DFT results

1. CaIrCoSi2 (I-4m2): PBEsol computed band gap 0.00 eV
2. W3MoN4 (Pmn21), neutral B interstitial, 32-atom cell, from the pure elements: MS-B86bl (remark: doubtful: it includes the strain energy of another functional's geometry) defect formation energy 2.27 eV
3. Al2Si2O7 (C2/m), (010) surface, 12.2 Å film: r²SCAN+D3(BJ) ionisation energy 7.74 eV
4. BeSiSb<sub>2</sub> (I-42d): PBEsol (remark: doubtful) one-third of the trace of the high-frequency dielectric tensor 13.89, directionally averaged long-wavelength refractive index 3.727
5. La<sub>2</sub>OSe<sub>2</sub> (Cmc2<sub>1</sub>), (100) facet, film thickness 8.3 Å: HSE06 electron affinity χ 2.26 eV
6. Hf<sub>2</sub>RhZn, (110) film, ca. 9 Å thick: PBEsol average DOS within approximately ±0.2 eV of the Fermi level 0.799 states/eV per atom
7. RuSbAs (P2<sub>1</sub>/c), (010) facet, film thickness 12.8 Å: HSE06 ionisation energy 5.24 eV
8. SrLaIr<sub>2</sub>Ga<sub>2</sub> (P-3m1), Ru<sub>Ir</sub>, sublattice concentration 1/8: r²SCAN+SOC average DOS within approximately ±0.4 eV of the Fermi level 0.558 states/eV per atom
9. Ru<sub>2</sub>IrCo<sub>4</sub> (R3m): MACE-MPA-0 (machine-learned potential) volume 12.6 Å^3/atom
10. LiScF<sub>4</sub> (lithium scandium tetrafluoride) (I4<sub>1</sub>/a), (001) facet, film thickness 7.5 Å: LDA ionisation energy 9.33 eV
11. BiSbSeTe<sub>2</sub> (R3m): PET-OMat-S+D3(BJ) (machine-learned potential) volume 30.9 Å^3/atom
12. CsCl-type ruthenium monosilicide, Sb<sub>Ru</sub>, sublattice concentration 1/16: rMS-RPBEl average DOS within approximately ±0.4 eV of the Fermi level 0.264 states/eV per atom
13. Y<sub>3</sub>Al<sub>3</sub>In<sub>2</sub>N<sub>8</sub> (P2/m): MACE-MPA-0 (machine-learned potential) heat of formation -0.87 eV/atom
14. Ga3AlAs4 (Cm), Se substituting for As (site 1 of 4), 25% Se: LDA computed gap between the highest occupied and lowest unoccupied levels 0.000 eV
15. CaHfNi<sub>2</sub> (P4/mmm): r2SCAN computed band gap 0.00 eV
16. SrCaAgBi (F-43m): r²SCANh (remark: doubtful) computed widest DOS gap near the Fermi level E<sub>F</sub> 0.516 eV, computed gap between the highest occupied and lowest unoccupied levels 0.516 eV